Calculated properties

formula; space group; system; functional; remark; result
rhombohedral LaAlO3; R-3c; at 3 GPa; r²SCAN; -; volumetric change -1.430 %
zinc-blende BAs; -; -; r²SCAN; doubtful; electron effective mass 0.29 m_e